First-principles data

a Si vacancy with added H near the interface of SiO2 on 4H-SiC(11-20), 2.3 Å into the 4H-SiC from interface 1 | DFT (r2SCAN) (remark: one site in one model; the passivant doesn't stay bonded at the defect; the defect moves or rebonds away from this site; its rebonding leaves an atom further out short of a bond; its depth differs with its charge; the same calculation in HSE06 missed its lab check) | +2/+1 trap level above the valence band edge of 4H-SiC: 0.23 eV | +1/0 trap level above the valence band edge of 4H-SiC: 1.21 eV | 0/-1 trap level above the valence band edge of 4H-SiC: 1.62 eV